hydroxylated (101) face of α-cristobalite SiO2 with 4.9 OH nm⁻² present as single silanols, band of the O-H stretch of OH bonded to Hf (one mode per cell) at the reacting site after the step O-Hf(OMe)3* + H2O → O-Hf(OH)(OMe)2* + MeOH (earlier: Hf(OMe)4 monomer binds at O-H and loses OMe as MeOH), 1.6 nm² cell by DFT (PBEsol) (remark: the product may have lower forms) → mean length of the bonds involved in the stretch 0.972 Å